Computed values

| formula | space group | case | method | remark | result | observed |
|---|---|---|---|---|---|---|
| Cd5Hg2S6Se | Imm2 | +2% uniaxial strain along [100] | r2SCAN meta-GGA | - | V/N 26.2 A^3/atom | - |
| palladium | - | under biaxial strain of +0.75% in the (111) plane | TPSS | - | near-Fermi-level density of states (DOS, window half-width ≈ 0.2 eV) 2.225 states/eV per atom; mean Fermi velocity ⟨v_F⟩ 2.885 10⁵ m/s; direction-averaged ω_p 7.230 eV; unscreened plasma energy in the basal plane 7.133 eV; Drude ħω_p (c-axis component) 7.419 eV; directionally averaged resistivity–mean free path product 4.297 10⁻¹⁶ Ω m² | unstrained Pd (Fm-3m): plasma energy 6.5 eV (crystalline, Drude fit), plasma energy 5.67 eV (from infrared Drude fit, optical), plasma energy 6.5 eV (crystalline, Drude range up to 0.16 eV, damping 0.16 eV, optical) |
| PbGe3Si8 | P3m1 | - | TASK | - | near-Fermi-level density of states (DOS, window half-width ≈ 0.4 eV) 0.065 states/eV per atom | - |
| AgRb3I2 | Immm | - | LAK | doubtful: it includes the strain energy of another functional's geometry | enthalpy of formation -1.24 eV per atom | - |
| Rb2Ca2SbBi | P4mm | - | DFT (PBEsol) | without LO-TO splitting | ω_max(Γ) 192 cm^-1 | - |
| scandium oxysulfide | P-3m1 | ε_[0001] = -1.5%, uniaxial | QSGW | - | calculated smallest direct gap 4.819 eV | - |
| Cd3S2Se | C2/c | - | r2SCAN meta-GGA | - | mean bond length between the Cd site and its 6 nearest neighbours 2.767 angstrom | - |
| Al3MnTiHf2 | P6mm | ε_[11-20] = -2%, uniaxial | r²SCAN+rVV10 | doubtful | total magnetic moment per atom 0.31 Bohr magnetons per atom | - |